Simulation summary

r2SCAN predicts that neutral V_As in Y10Ga3As3 [P-62m] (32-atom supercell, elemental reference states) has a formation enthalpy of 4.6 eV.
vdW-DF2 predicts that a neutral P vacancy (site 1 of 2) in In3Ga3P2Sb4 [Cm] (36-atom cell, from the pure elements) (remark: doubtful: it includes the strain energy of another functional's geometry) has a formation enthalpy of -0.1 eV.
PBEsol gives neutral V_Cu in NaCuClI [P3m1] (36-atom supercell, elemental reference states) a formation enthalpy of -0.2 eV.
PBEsol gives a neutral Cs vacancy in CsCuSe4 [P212121] (48-atom cell, from the pure elements) (remark: doubtful) a formation enthalpy of 3.0 eV.
PBEsol predicts that neutral Se_i in LaSnSe [I4/mmm] (30-atom supercell, elemental reference states) (remark: doubtful) has a formation enthalpy of -0.5 eV.
PBEsol gives neutral V_Ni in La2Ni2Ga [Cmmm] (30-atom supercell, elemental reference states) a formation enthalpy of 0.7 eV.
r2SCAN predicts that neutral V_O (site 9 of 10) in In2SiO5 [P-1] (32-atom supercell, elemental reference states) has a formation enthalpy of 5.5 eV.
vdW-DF3-opt1 predicts that neutral Al_i in Sc6Al2CO [Fm-3m] (30-atom supercell, elemental reference states) (remark: doubtful: it includes the strain energy of another functional's geometry) has a formation enthalpy of 3.2 eV.
PBEsol gives neutral V_Au (site 1 of 3) in Ni3Au3InSn5 [P3m1] (36-atom supercell, elemental reference states) a formation enthalpy of 1.2 eV.
r2SCAN gives neutral V_Zr in Ba2ZrPdO6 [Fm-3m] (40-atom supercell, elemental reference states) a formation enthalpy of 14.8 eV.
r2SCAN gives neutral V_Na (site 2 of 3) in Na3LuCl6 [R3] (30-atom supercell, elemental reference states) a formation enthalpy of 5.5 eV.
r2SCAN gives a neutral Ga vacancy in Sc3GaO [P63/mmc] (30-atom cell, from the pure elements) a formation enthalpy of 4.3 eV.
r2SCAN gives neutral V_Fe (13-fold site) in Fe6Ge2P [P-62m] (27-atom supercell, elemental reference states) (remark: doubtful: it includes the strain energy of another functional's geometry) a formation enthalpy of 0.1 eV.
LDA predicts that neutral V_As (site 4 of 5) in B6As5Sb [Pm] (48-atom supercell, elemental reference states) (remark: doubtful: it includes the strain energy of another functional's geometry) has a formation enthalpy of 6.0 eV.
PBEsol predicts that a neutral Rh vacancy in YZnRhGe2 [I-4m2] (25-atom cell, from the pure elements) has a formation enthalpy of 1.5 eV.
SCAN gives neutral Pt_Ag in Pt2AgS3 [P-3m1] (36-atom supercell, elemental reference states) (remark: doubtful: it includes the strain energy of another functional's geometry) a formation enthalpy of 1.5 eV.
TM predicts that neutral V_Cu (4-fold site) in hexagonal copper monosulfide (36-atom cell, S-rich growth conditions) (remark: doubtful: it includes the strain energy of another functional's geometry) has a formation enthalpy of 0.2 eV.
PBEsol gives a neutral Fe-on-Mn antisite in MnFe3N4 [I-42m] (32-atom cell, from the pure elements) a formation enthalpy of 0.3 eV.
PBEsol predicts that neutral H_i in Al4As3Sb [I2_12_12_1] (32-atom supercell, elemental reference states) (remark: doubtful) has a formation enthalpy of 1.6 eV.
r2SCAN+SOC gives neutral V_Zr in Zr4TaN4 [I4/m] (36-atom supercell, elemental reference states) (remark: doubtful: it includes the strain energy of another functional's geometry) a formation enthalpy of 3.7 eV.
r2SCAN gives neutral V_S (site 1 of 2) in Pb3SnS2Se2 [Pmm2] (32-atom supercell, elemental reference states) a formation enthalpy of 2.2 eV.
SevenNet-l3i5 (machine-learned potential) predicts that neutral Te_I in Rb2TeBr4I2 [I4/m] (36-atom supercell, elemental reference states) has a formation enthalpy of 1.2 eV.
vdW-DF gives neutral V_Ca in CaHfO3 (calcium hafnate) [Imma] (30-atom supercell, elemental reference states) (remark: doubtful: it includes the strain energy of another functional's geometry) a formation enthalpy of 9.2 eV.
HSE06 predicts that neutral V_Th in ThZrTiO6 [Cm] (36-atom supercell, elemental reference states) has a formation enthalpy of 19.3 eV.
PBEsol predicts that neutral V_Au (next to 6 Au and 8 Rb) in FrRb2Au3 [P4/mmm] (24-atom supercell, elemental reference states) has a formation enthalpy of -0.2 eV.
HSE06 predicts that neutral V_Hf in Hf2Zr3N5 [I4/mmm] (50-atom supercell, elemental reference states) (remark: doubtful: it includes the strain energy of another functional's geometry) has a formation enthalpy of 1.7 eV.
r2SCAN gives neutral V_Cr in Cr4GeSe8 [F-43m] (26-atom supercell, elemental reference states) a formation enthalpy of 3.2 eV.
HSE06 gives neutral V_S (site 1 of 3) in Mg2Cd2S3Se [R3m] (32-atom supercell, elemental reference states) (remark: doubtful: it includes the strain energy of another functional's geometry) a formation enthalpy of 3.9 eV.
PBEsol predicts that neutral V_Mg in RbMg4Sb3 [P4/mmm] (32-atom supercell, elemental reference states) has a formation enthalpy of 2.1 eV.
PET-MAD-S 1.6 (machine-learned potential) gives neutral Mo_W in B2 WMo [Pm-3m] (32-atom cell, Mo-rich growth conditions) a formation enthalpy of 0.0 eV.
HSE06 predicts that neutral V_Ge in Sc4GeSe3 [I4/mmm] (32-atom supercell, elemental reference states) (remark: doubtful: it includes the strain energy of another functional's geometry) has a formation enthalpy of 3.1 eV.
MS-B86bl gives neutral V_In (site 1 of 2) in In5Ga3Te8 [I4/mmm] (32-atom supercell, elemental reference states) (remark: doubtful: it includes the strain energy of another functional's geometry) a formation enthalpy of 0.4 eV.